Simulation summary

| Formula | Symmetry | Case | Method | Remark | Result |
|---|---|---|---|---|---|
| TaTe4 (tantalum tetratelluride) | P4/mcc, No. 124 | r2SCAN-optimized geometry | r2SCAN + Boltzmann transport with a constant mean free path | this method missed its lab check; without dispersion, so weakly bound layers or chains may lie too far apart; so anisotropic that a polycrystal's value can lie far from the mean | ordinary Hall effect (OHE) coefficient in a weak a-axis magnetic field at 295 K (negative for electrons) -6.72 ×10⁻¹⁰ m³/C; ordinary Hall coefficient R0 in the low-field limit (T = 295 K, H ∥ c, negative for electrons) -27.2 ×10⁻¹⁰ m³/C; direction-averaged ordinary low-field Hall coefficient RH at 295 K (negative for electrons) -13.6 ×10⁻¹⁰ m³/C |
| scandium nickel boride ScNiB4 | Pbam, No. 55 | after r2SCAN structural relaxation, unit cell with c < a < b | PBEsol + Boltzmann transport with a constant relaxation time | the same calculation in r2SCAN missed its lab check on Hall coefficients for a constant mean free path; the mean Hall coefficient's sign depends on the scattering that is assumed; so anisotropic that a polycrystal's value can lie far from the mean | ordinary Hall effect (OHE) coefficient in a weak a-axis magnetic field at 295 K (negative for electrons) 0.450 ×10⁻¹⁰ m³/C; low-field Hall coefficient R0 for H ∥ b at T = 295 K -0.809 ×10⁻¹⁰ m³/C; ordinary Hall coefficient R0 in the low-field limit (T = 295 K, H ∥ c, negative for electrons) 4.39 ×10⁻¹⁰ m³/C; direction-averaged ordinary low-field Hall coefficient RH at 295 K (negative for electrons) 1.34 ×10⁻¹⁰ m³/C |
| indium niobium sulfide InNbS2 | P-6m2, No. 187 | r2SCAN-optimized geometry | r2SCAN + Boltzmann transport with a constant mean free path | this method missed its lab check; the bands' parts of the mean Hall coefficient nearly cancel, so unequal scattering could change even its sign | ordinary Hall effect (OHE) coefficient in a weak a-axis magnetic field at 295 K (negative for electrons) 1.09 ×10⁻¹⁰ m³/C; ordinary Hall coefficient R0 in the low-field limit (T = 295 K, H ∥ c, negative for electrons) 2.05 ×10⁻¹⁰ m³/C; direction-averaged ordinary low-field Hall coefficient RH at 295 K (negative for electrons) 1.41 ×10⁻¹⁰ m³/C |
| SrAuIn | Pnma | r2SCAN structure, axes b < a < c | LAK + Boltzmann transport with a constant relaxation time | the same calculation in r2SCAN missed its lab check on Hall coefficients for a constant mean free path; the mean Hall coefficient's sign depends on the scattering that is assumed | ordinary Hall effect (OHE) coefficient in a weak a-axis magnetic field at 295 K (negative for electrons) 8.45 ×10⁻¹⁰ m³/C; low-field Hall coefficient R0 for H ∥ b at T = 295 K -2.54 ×10⁻¹⁰ m³/C; ordinary Hall coefficient R0 in the low-field limit (T = 295 K, H ∥ c, negative for electrons) 4.82 ×10⁻¹⁰ m³/C; direction-averaged ordinary low-field Hall coefficient RH at 295 K (negative for electrons) 3.58 ×10⁻¹⁰ m³/C |
| lanthanum copper germanide LaCuGe2 | Cmcm, No. 63 | after r2SCAN structural relaxation, unit cell with c < a < b | r2SCAN + Boltzmann transport with a constant mean free path | this method missed its lab check; the mean Hall coefficient's sign depends on the scattering that is assumed; the bands' parts of the mean Hall coefficient nearly cancel, so unequal scattering could change even its sign; so anisotropic that a polycrystal's value can lie far from the mean | ordinary Hall effect (OHE) coefficient in a weak a-axis magnetic field at 295 K (negative for electrons) 0.266 ×10⁻¹⁰ m³/C; low-field Hall coefficient R0 for H ∥ b at T = 295 K -1.60 ×10⁻¹⁰ m³/C; ordinary Hall coefficient R0 in the low-field limit (T = 295 K, H ∥ c, negative for electrons) 0.688 ×10⁻¹⁰ m³/C; direction-averaged ordinary low-field Hall coefficient RH at 295 K (negative for electrons) -0.217 ×10⁻¹⁰ m³/C |
| sodium iridium oxide NaIrO3 | Cmcm, No. 63 | DFT-r2SCAN optimised structure, a0 < c0 < b0 | LAK + Boltzmann transport with a constant mean free path | the same calculation in r2SCAN missed its lab check; so anisotropic that a polycrystal's value can lie far from the mean; numerically unsure, as it hardly conducts in one direction | ordinary Hall effect (OHE) coefficient in a weak a-axis magnetic field at 295 K (negative for electrons) -6.55 ×10⁻¹⁰ m³/C; low-field Hall coefficient R0 for H ∥ b at T = 295 K -1.69 ×10⁻¹⁰ m³/C; ordinary Hall coefficient R0 in the low-field limit (T = 295 K, H ∥ c, negative for electrons) 0.547 ×10⁻¹⁰ m³/C; direction-averaged ordinary low-field Hall coefficient RH at 295 K (negative for electrons) -2.56 ×10⁻¹⁰ m³/C |
| Ba-Al-Pb compound Ba5Al5Pb | P-6m2, No. 187 | r2SCAN-optimized geometry | r2SCAN + spin-orbit coupling + Boltzmann transport with a constant mean free path | the same calculation in r2SCAN missed its lab check | ordinary Hall effect (OHE) coefficient in a weak a-axis magnetic field at 295 K (negative for electrons) 11.4 ×10⁻¹⁰ m³/C; ordinary Hall coefficient R0 in the low-field limit (T = 295 K, H ∥ c, negative for electrons) -5.22 ×10⁻¹⁰ m³/C; direction-averaged ordinary low-field Hall coefficient RH at 295 K (negative for electrons) 5.86 ×10⁻¹⁰ m³/C |
| C15 HfW2 | - | r2SCAN-optimized geometry | r2SCAN + Boltzmann transport with a constant relaxation time | this method missed its lab check on Hall coefficients for a constant mean free path; the mean Hall coefficient's sign depends on the scattering that is assumed | 295 K ordinary Hall coeff. (low field, − for electrons, + for holes) 0.966 ×10⁻¹⁰ m³/C |
| strontium palladium oxide SrPd3O4 | Pm-3n, No. 223 | r2SCAN-optimized geometry | r2SCAN + spin-orbit coupling + Boltzmann transport with a constant relaxation time | the same calculation in r2SCAN missed its lab check on Hall coefficients for a constant mean free path; it has a gap, or nearly one, in some functional, so may be no metal | 295 K ordinary Hall coeff. (low field, − for electrons, + for holes) -9.12 ×10⁻¹⁰ m³/C |
| niobium platinum silicide NbPtSi | Pnma, No. 62 | r2SCAN-optimized geometry with lattice parameters b < a < c | r2SCAN + Boltzmann transport with a constant relaxation time | this method missed its lab check on Hall coefficients for a constant mean free path | ordinary Hall effect (OHE) coefficient in a weak a-axis magnetic field at 295 K (negative for electrons) -2.78 ×10⁻¹⁰ m³/C; low-field Hall coefficient R0 for H ∥ b at T = 295 K -6.62 ×10⁻¹⁰ m³/C; ordinary Hall coefficient R0 in the low-field limit (T = 295 K, H ∥ c, negative for electrons) 1.97 ×10⁻¹⁰ m³/C; direction-averaged ordinary low-field Hall coefficient RH at 295 K (negative for electrons) -2.47 ×10⁻¹⁰ m³/C |
| zirconium copper germanide Zr3Cu4Ge2 | P-62m, No. 189 | r2SCAN-optimized geometry | PBEsol + Boltzmann transport with a constant mean free path | the same calculation in r2SCAN missed its lab check | ordinary Hall effect (OHE) coefficient in a weak a-axis magnetic field at 295 K (negative for electrons) -11.5 ×10⁻¹⁰ m³/C; ordinary Hall coefficient R0 in the low-field limit (T = 295 K, H ∥ c, negative for electrons) -6.84 ×10⁻¹⁰ m³/C; direction-averaged ordinary low-field Hall coefficient RH at 295 K (negative for electrons) -9.96 ×10⁻¹⁰ m³/C |
| CaCu5-type YCu5 | - | r2SCAN-optimized geometry | LAK + Boltzmann transport with a constant relaxation time | the same calculation in r2SCAN missed its lab check on Hall coefficients for a constant mean free path; so anisotropic that a polycrystal's value can lie far from the mean | ordinary Hall effect (OHE) coefficient in a weak a-axis magnetic field at 295 K (negative for electrons) -0.937 ×10⁻¹⁰ m³/C; ordinary Hall coefficient R0 in the low-field limit (T = 295 K, H ∥ c, negative for electrons) -4.39 ×10⁻¹⁰ m³/C; direction-averaged ordinary low-field Hall coefficient RH at 295 K (negative for electrons) -2.09 ×10⁻¹⁰ m³/C |
| eta-AuSn4 | Ccce, No. 68 | after r2SCAN structural relaxation, unit cell with c < a < b | r2SCAN + spin-orbit coupling + Boltzmann transport with a constant mean free path | the same calculation in r2SCAN missed its lab check | ordinary Hall effect (OHE) coefficient in a weak a-axis magnetic field at 295 K (negative for electrons) 0.821 ×10⁻¹⁰ m³/C; low-field Hall coefficient R0 for H ∥ b at T = 295 K -1.84 ×10⁻¹⁰ m³/C; ordinary Hall coefficient R0 in the low-field limit (T = 295 K, H ∥ c, negative for electrons) -1.63 ×10⁻¹⁰ m³/C; direction-averaged ordinary low-field Hall coefficient RH at 295 K (negative for electrons) -0.883 ×10⁻¹⁰ m³/C |
| SrPt2 | Fd-3m | r2SCAN structure | r2SCAN + spin-orbit coupling + Boltzmann transport with a constant mean free path | the same calculation in r2SCAN missed its lab check; the mean Hall coefficient's sign depends on the scattering that is assumed | 295 K ordinary Hall coeff. (low field, − for electrons, + for holes) -2.54 ×10⁻¹⁰ m³/C |
| Heusler Ni2ZrGa | - | r2SCAN-optimized geometry | r2SCAN + spin-orbit coupling + Boltzmann transport with a constant mean free path | the same calculation in r2SCAN missed its lab check; the lattice has imaginary phonons at 295 K in one or more functionals; the mean Hall coefficient's sign depends on the scattering that is assumed | 295 K ordinary Hall coeff. (low field, − for electrons, + for holes) -0.205 ×10⁻¹⁰ m³/C |
| CaTl3 | Pm-3m | r2SCAN structure | r2SCAN + spin-orbit coupling + Boltzmann transport with a constant mean free path | the same calculation in r2SCAN missed its lab check | 295 K ordinary Hall coeff. (low field, − for electrons, + for holes) -2.48 ×10⁻¹⁰ m³/C |
| Y-Ni-Al compound YNiAl3 | Pnma, No. 62 | r2SCAN-optimized geometry with lattice parameters b < a < c | LAK + Boltzmann transport with a constant relaxation time | the same calculation in r2SCAN missed its lab check on Hall coefficients for a constant mean free path; a component's sign depends on the scattering that is assumed; so anisotropic that a polycrystal's value can lie far from the mean | ordinary Hall effect (OHE) coefficient in a weak a-axis magnetic field at 295 K (negative for electrons) 4.62 ×10⁻¹⁰ m³/C; low-field Hall coefficient R0 for H ∥ b at T = 295 K 6.09 ×10⁻¹⁰ m³/C; ordinary Hall coefficient R0 in the low-field limit (T = 295 K, H ∥ c, negative for electrons) 1.50 ×10⁻¹⁰ m³/C; direction-averaged ordinary low-field Hall coefficient RH at 295 K (negative for electrons) 4.07 ×10⁻¹⁰ m³/C |
| lanthanum zirconium antimonide La3ZrSb5 | P63/mcm, No. 193 | r2SCAN-optimized geometry | HSE06 + Boltzmann transport with a constant relaxation time | the same calculation in r2SCAN missed its lab check on Hall coefficients for a constant mean free path; without dispersion, so weakly bound layers or chains may lie too far apart; may not be converged; so anisotropic that a polycrystal's value can lie far from the mean | ordinary Hall effect (OHE) coefficient in a weak a-axis magnetic field at 295 K (negative for electrons) 9.62 ×10⁻¹⁰ m³/C; ordinary Hall coefficient R0 in the low-field limit (T = 295 K, H ∥ c, negative for electrons) 3.47 ×10⁻¹⁰ m³/C; direction-averaged ordinary low-field Hall coefficient RH at 295 K (negative for electrons) 7.57 ×10⁻¹⁰ m³/C |
| K-Hg compound K3Hg11 | Immm, No. 71 | structure optimized with r2SCAN, axes chosen so that c > b > a | PBEsol + Boltzmann transport with a constant relaxation time | the same calculation in r2SCAN missed its lab check on Hall coefficients for a constant mean free path; the mean Hall coefficient's sign depends on the scattering that is assumed | ordinary Hall effect (OHE) coefficient in a weak a-axis magnetic field at 295 K (negative for electrons) -7.70 ×10⁻¹⁰ m³/C; low-field Hall coefficient R0 for H ∥ b at T = 295 K 0.847 ×10⁻¹⁰ m³/C; ordinary Hall coefficient R0 in the low-field limit (T = 295 K, H ∥ c, negative for electrons) 0.126 ×10⁻¹⁰ m³/C; direction-averaged ordinary low-field Hall coefficient RH at 295 K (negative for electrons) -2.24 ×10⁻¹⁰ m³/C |
| beta′-AgZn | - | - | PBEsol + Boltzmann transport with electron-phonon scattering | the same calculation in r2SCAN missed its lab check on Hall coefficients for a constant mean free path; may not be converged; the functionals disagree on the Hall coefficient's sign | 295 K ordinary Hall coeff. (low field, − for electrons, + for holes) 0.098 ×10⁻¹⁰ m³/C; phonon-limited Hall mobility μH at 295 K 1.9 cm²/(V s) |
| La5Pb3P | P63/mcm | r2SCAN structure | r2SCAN + Boltzmann transport with a constant relaxation time | this method missed its lab check on Hall coefficients for a constant mean free path; its Fermi surface is small, so slight doping could change this greatly; the mean Hall coefficient's sign depends on the scattering that is assumed | ordinary Hall effect (OHE) coefficient in a weak a-axis magnetic field at 295 K (negative for electrons) 228 ×10⁻¹⁰ m³/C; ordinary Hall coefficient R0 in the low-field limit (T = 295 K, H ∥ c, negative for electrons) -177 ×10⁻¹⁰ m³/C; direction-averaged ordinary low-field Hall coefficient RH at 295 K (negative for electrons) 92.8 ×10⁻¹⁰ m³/C |
| K-Au-Sn compound KAu4Sn6 | Fddd, No. 70 | structure optimized with r2SCAN, axes chosen so that c > b > a | HSE06 + Boltzmann transport with a constant mean free path | the same calculation in r2SCAN missed its lab check; so anisotropic that a polycrystal's value can lie far from the mean | ordinary Hall effect (OHE) coefficient in a weak a-axis magnetic field at 295 K (negative for electrons) 12.7 ×10⁻¹⁰ m³/C; low-field Hall coefficient R0 for H ∥ b at T = 295 K 5.83 ×10⁻¹⁰ m³/C; ordinary Hall coefficient R0 in the low-field limit (T = 295 K, H ∥ c, negative for electrons) 6.45 ×10⁻¹⁰ m³/C; direction-averaged ordinary low-field Hall coefficient RH at 295 K (negative for electrons) 8.33 ×10⁻¹⁰ m³/C |
| cobalt palladium phosphide CoPdP | P4/nmm, No. 129 | r2SCAN-optimized geometry | r2SCAN + Boltzmann transport with a constant mean free path | this method missed its lab check; the mean Hall coefficient's sign depends on the scattering that is assumed | ordinary Hall effect (OHE) coefficient in a weak a-axis magnetic field at 295 K (negative for electrons) -14.3 ×10⁻¹⁰ m³/C; ordinary Hall coefficient R0 in the low-field limit (T = 295 K, H ∥ c, negative for electrons) -13.3 ×10⁻¹⁰ m³/C; direction-averaged ordinary low-field Hall coefficient RH at 295 K (negative for electrons) -13.9 ×10⁻¹⁰ m³/C |
| half-Heusler MgNiSb | F-43m | r2SCAN structure | r2SCAN + spin-orbit coupling + Boltzmann transport with a constant relaxation time | the same calculation in r2SCAN missed its lab check on Hall coefficients for a constant mean free path | 295 K ordinary Hall coeff. (low field, − for electrons, + for holes) 1.76 ×10⁻¹⁰ m³/C |